Calculated properties

[MGGAC] CuHfSc, thin (100)-oriented layer, ~8 Å thick, outermost Cu replaced by Au: density of electronic states g(E) within roughly 0.2 eV on either side of the Fermi level = 0.669 states/eV per atom, electron spin polarization in an energy window around E_F = 10.56 %, largest on-site spin moment = 0.350 Bohr magnetons
[r2SCAN] RuNb3 [Cmcm], (001) slab, 4.5 Å thin film: density of electronic states g(E) within roughly 0.2 eV on either side of the Fermi level = 1.211 states/eV per atom
[GAM] MoAs2 (molybdenum diarsenide) [C2/m], (010) slab, 8.2 Å thin film: density of electronic states g(E) within roughly 0.2 eV on either side of the Fermi level = 0.617 states/eV per atom
[r2SCAN] Ta2Nb, (10-10) film, about 12 Å thick ({211} on the underlying cubic axes): density of electronic states g(E) within roughly 0.2 eV on either side of the Fermi level = 1.395 states/eV per atom
[MVS] AlAu [I4/mcm], (101) slab, 10.5 Å thin film: density of electronic states g(E) within roughly 0.2 eV on either side of the Fermi level = 0.312 states/eV per atom
[optB88-vdW] Ga4NiTi5 [P4/mmm], (110) slab, 7.8 Å thin film (remark: doubtful): density of electronic states g(E) within roughly 0.2 eV on either side of the Fermi level = 1.085 states/eV per atom
[PBEsol] Ga4AlN2P3 [R3m]: density of electronic states g(E) within roughly 0.2 eV on either side of the Fermi level = 0.060 states/eV per atom, modulus of rigidity (Hill average) = 51.79 GPa, Hill-averaged Young's modulus = 133.1 GPa, elastic stiffness coefficient c11 = 167.6 GPa, elastic stiffness coefficient c12 = 68.26 GPa, elastic stiffness coefficient c13 = 57.93 GPa
[PBEsol] Cu4Ni5Co [P4/mmm], (110) slab, 7.0 Å thin film: density of electronic states g(E) within roughly 0.2 eV on either side of the Fermi level = 1.312 states/eV per atom, electron spin polarization in an energy window around E_F = -58.68 %, largest on-site spin moment = 1.927 Bohr magnetons